Computed values

We ran phonons alone in r2SCAN, at 300 K on Nb4V2Si5 (Ibam) and found that its mean free path of electrons at 300 K in r2SCAN is 2.7 nm.